Calculations on the Ga-N pair (Ga_Si–N_Si) in diamond cubic Si in Fd3̄m (charge 0, C3v symmetry, local vibrational mode: the only one, 2-fold degenerate) with RPBE at r2SCAN's lattice yield a harmonic wavenumber (64-site cell, one k-point) of 566 cm-1.